With HSE06+D3(BJ), we obtain for a Cl dopant on a Te site (Cl_Te) (site 2 of 2) in Mo4 S5 Se1 Te2 (Pm, no. 6) (1/4 substitution) a calculated maximum bandgap in the neighbourhood of the Fermi energy of 0.512 eV and a calculated electronic gap between occupied and empty levels of 0.000 eV.

With PBEsol+DMFT, we obtain for a two-dimensional structure of molybdenum ditelluride (P-6m2, no. 187) (1-layer) a long-time d-shell moment in the paramagnet (maximum over sites) of 0.000 μB and a maximum equal-time d-shell moment of 1.785 μB.

Calculations on a Ge dopant on a Ga site (Ge_Ga) in Hf-Ta-Ga compound Hf3Ta2Ga3 (P6_3/mcm, no. 193) (1/12 substitution) with HSE06 yield an electronic density of states near the Fermi level (within about 0.4 eV) of 0.324 states/eV per atom.

With LDA, we obtain for the Fe-Pt-Pd-Ni compound Fe3PtPd3Ni5 (Pm, no. 6) an electronic density of states near the Fermi level (within about 0.4 eV) of 0.983 states/eV per atom, an electron spin polarization in an energy window around E_F of -59.50 % and a largest on-site spin moment of 3.010 μB.